Calculated properties

When AgMg2InS4 (Cm) is calculated with r²SCAN+rVV10, the bulk modulus B is 56 GPa.
We ran r2SCAN meta-GGA on MoFeSi (Pnma) and found that its bulk modulus B is 207 GPa.
When half-Heusler LiMgSb is calculated with r²SCAN+rVV10, the bulk modulus B is 41 GPa.
We ran r2SCAN meta-GGA on Ca2AsI (R-3m) and found that its bulk modulus B is 34 GPa.
When Te2Se (P63mc) is calculated with r²SCAN+D4, the bulk modulus B is 26 GPa.
We ran r2SCAN meta-GGA on Cd2TeSe (P-4m2) and found that its bulk modulus B is 45 GPa.
We ran r2SCAN meta-GGA on HfZrCN (R3m) and found that its bulk modulus B is 255 GPa.
When AgPd2Se3 (P-3m1) is calculated with r2SCAN meta-GGA, the bulk modulus B is 62 GPa.
When Ba3ZnGe2 (Pnma) is calculated with r²SCAN+rVV10, the bulk modulus B is 28 GPa.
When Y8C3O2 (C2/m) is calculated with r²SCAN+rVV10, the bulk modulus B is 88 GPa.
When LiZr16As15 (Im-3m) is calculated with r2SCAN meta-GGA, the bulk modulus B is 119 GPa.
We ran r²SCAN+rVV10 on CsPI3 (P21/c) and found that its bulk modulus B is 10 GPa.